DFT results

With BEEF-vdW on rescaled rev-vdW-DF2 geometries, we obtain for As substituting for one Si atom at a depth of 4.9 Å in Ni/Si-terminated NiSi(111) (crystal axes b, a, c in order of increasing length) (remark: the same calculation in rev-vdW-DF2 missed its lab check on pure metals) a substitutional impurity formation energy (μ_As set by gaseous AsH₃ minus 3/2 H₂, μ_Si by bulk solid Si) of -0.01 eV.
With BEEF-vdW on rescaled rev-vdW-DF2 geometries, we obtain for the Si-terminated NbSi₂(101̄2) surface with one Si atom at 0.4 Å depth replaced by Al (remark: the same calculation in rev-vdW-DF2 missed its lab check on pure metals) an energy to replace one silicon atom with aluminum using the elemental solids as reservoirs of 0.36 eV and a segregation energy ΔE_seg referenced to a like site 4.1 Å beneath the surface (negative values favour this site) of 0.01 eV.
Calculations on N-doped Ir(111) (one substitutional dopant, site 2.2 Å below the surface) (nitrogen relaxes away from the ideal site) with RPBE on rescaled rev-vdW-DF2 geometries (remark: the same calculation in rev-vdW-DF2 missed its lab check on pure metals) yield a substitutional impurity formation energy (μ_N set by gaseous NH₃ minus 3/2 H₂, μ_Ir by bulk solid Ir) of 4.06 eV and a segregation energy ΔE_seg referenced to a like site 4.4 Å beneath the surface (negative values favour this site) of -0.67 eV.
Calculations on Sb-doped Ru(0001) (one substitutional dopant, site 4.2 Å below the surface) with rev-vdW-DF2 (remark: this method missed its lab check on pure metals) yield a substitutional impurity formation energy (μ_Sb set by gaseous SbH₃ minus 3/2 H₂, μ_Ru by bulk solid Ru) of -0.44 eV.
Calculations on C in place of one Ni atom in the top plane of the ferromagnetic Ni(100) surface (carbon relaxes away from the ideal site) with RPBE on rescaled rev-vdW-DF2 geometries (remark: the same calculation in rev-vdW-DF2 missed its lab check on pure metals) yield a reaction energy for replacing one Ni with C, consuming CH₄(g) and forming 2 H₂(g) and ferromagnetic Ni(s) of 2.07 eV and a segregation energy ΔE_seg referenced to a like site 5.2 Å beneath the surface (negative values favour this site) of -1.26 eV.
Calculations on F in place of one Ti atom 4.5 Å below the Ti(0001) surface (F relaxes off the site) with RPBE on rescaled rev-vdW-DF2 geometries (remark: the same calculation in rev-vdW-DF2 missed its lab check on pure metals; magnetic, but relaxed without spin) yield a substitutional formation energy E_f (μ_F from gaseous HF minus 1/2 H₂, μ_Ti from bulk solid Ti) of 0.81 eV.
With RPBE on rescaled rev-vdW-DF2 geometries, we obtain for a single O_Rh defect on a site 2.2 Å under the stepped (211) surface of Rh (oxygen relaxes away from the ideal site) (remark: the same calculation in rev-vdW-DF2 missed its lab check on pure metals; metastable, as the impurity lies over 1 eV lower away from the site) a substitution energy of O for Rh (O referenced to gas-phase H₂O minus H₂, Rh to solid Rh) of 3.63 eV and a segregation energy ΔE_seg referenced to a like site 4.5 Å beneath the surface (negative values favour this site) of -0.24 eV.
With rev-vdW-DF2, we obtain for Ru in place of one Al atom in the top plane of the Al-terminated Al3Ti(110) surface (remark: this method missed its lab check on pure metals) an energy to replace one aluminum atom with ruthenium using the elemental solids as reservoirs of 0.77 eV and a segregation energy ΔE_seg referenced to a like site 5.4 Å beneath the surface (negative values favour this site) of 0.42 eV.